When the vacancy–fluorine complex (VO–FO) in m-hafnium oxide (3-fold Hf-coordinated O site (mean distance 2.08 Å) and 3-fold Hf-coordinated O site (mean distance 2.08 Å), total magnetic moment 0 μB for q = +3 and 1 μB for q = +2) is calculated with DD-r2SCAN (remark: the pair isn't bound at some charges; such values missed their lab check), the E_em for electron capture at q = +3 (vertical, if radiative) is 1.33 eV and the Franck-Condon photoionization energy for electron release from charge +2 is 4.02 eV.